DFT results

The reaction F* + MoOCl4 → Cl* + MoOFCl3 on F-covered TiN(111) with all sites of the next N plane occupied by F (lateral cell area: 0.93 nm²) was studied in RPBE//r2SCAN+rVV10 (remark: r2SCAN+rVV10 missed its lab check on barriers; a lower path may exist; a structure isn't fully relaxed; its electronic state is in doubt; other bonds change too; the path was followed in a higher electronic state; the saddle may be that of another motion), where its E_TS relative to the separated reactants equals 1.07 eV and its highest barrier measured from an on-path minimum equals -0.09 eV.
Within optB88-vdW//r2SCAN+rVV10, the reaction Ge-H* + MoOCl4 → Ge-Cl* + MoHOCl3 on Si0.5Ge0.5(100) with Si–Ge dimers each carrying OH on the Si and H on the Ge, the OH alternating sides along the row (lateral cell area: 1.22 nm²) (remark: r2SCAN+rVV10 missed its lab check on barriers; one random arrangement of the alloy) is found to have an E_TS relative to the separated reactants of -0.79 eV.
The reaction InCp → In* + C5H5* (InCp = (cyclopentadienyl)indium) at a full inhibitor layer of aniline (bound by aniline → C6H6N* + ½ H2; 2.6 per nm²), less one molecule per cell, on clean molybdenum (110) surface (lateral cell area: 1.54 nm²) was studied in r2SCAN+rVV10 (remark: not checked against measurements), where its E_TS relative to the separated reactants equals -1.58 eV, its activation barrier relative to the adsorbed state equals 0.32 eV, its inhibitor-induced shift in transition-state energy (inhibited minus uninhibited surface, each at its best site) equals 1.01 eV and its E(adsorbed products) − E(separated reactants) equals -2.17 eV.
The reaction MoCl5 → MoCl4* + Cl* at a full inhibitor layer of aniline (bound by aniline → C6H6N* + H*; 3.6 per nm²), less one molecule per cell, on bare CoSi2(111), ending in a Si-Co-Si trilayer (1.10 nm² cell) was studied in rev-vdW-DF2//r2SCAN+rVV10 (remark: not checked against measurements; from a constrained structure, not a true saddle), where its E_TS relative to the separated reactants equals -1.28 eV, its activation barrier relative to the adsorbed state equals 0.51 eV and its inhibitor-induced shift in transition-state energy (inhibited minus uninhibited surface, each at its best site) equals 1.08 eV.